AlGeTe (space group No. 166) by r2SCAN+rVV10 => ΔE_f -0.33 eV/atom
lutetium dodecaboride (LuB₁₂) (space group No. 225), (311) surface by r²SCAN => E_surf 2.93 J/m²
ZnAs₂Cl₂(112̄6) (space group No. 166) by r2SCAN+rVV10 => E_surf 0.53 J/m²
Fe₃Co₂ (space group No. 166) by r²SCAN => net magnetization 2.43 μB/atom
Hg4As6O11 (space group C2/c) by Meep, on r2SCAN+rVV10 with the gap of HSE06 => WGP extinction ratio at 193 nm 33.7 dB, pass-axis transmittance of the wire grid at 193 nm 28 %
cubic perovskite strontium manganite by r2SCAN+U with independent particles and r2SCAN+U's gap, where absorption reaches 1 per μm (remark: 0.46 eV above the gap) => E(α = 1 μm⁻¹) 1.29 eV
ZnBe7O8 (space group P-4m2) by HSE => theoretical band gap 5.55 eV
V₁₂Co₂GaSi (space group No. 202) by r²SCAN => ΔE_f -0.25 eV/atom
AgScS2 (space group P3m1) by r2SCAN+rVV10, from the elastic constants => polycrystalline longitudinal sound velocity 4.80 km/s, polycrystalline transverse sound velocity 1.99 km/s, Debye temperature (T_D) derived from the elastic tensor 234 K
ordered InSe₀.₂₅S₀.₇₅ (space group No. 31) by r2SCAN+rVV10 => volume 30.2 Å³ per atom
BaSiAt (space group I-4) by r²SCAN => B_0 14 GPa
YbMgB₂₄C₄ (space group No. 44) by r2SCANh => theoretical minimum direct band gap 0.94 eV, density 3.80 g/cm3, formation energy ΔE_cp relative to the most competing phases 4 meV/atom
PdPtBe₄ (space group No. 22), spin-orbit: if heavy by the Boltzmann equation for a metal (r2SCAN, scaled by Ziman's formula, with PBEsol's spin-orbit correction) => ρ_ph(77 K) from Ziman's formula (r2SCAN, with any SOC correction) 1.70 μΩ cm
NaPrGeTeS₂ (space group No. 156) by r2SCAN+rVV10 => elastic shear modulus 23 GPa, modulus of elasticity 59 GPa
barium zinc fluoride (BaZnF₄) (space group No. 14), (101) surface by r²SCAN => E_surf 0.49 J/m²
TcTeSe (space group No. 216) by r2SCAN+rVV10 => volume 22.3 Å³ per atom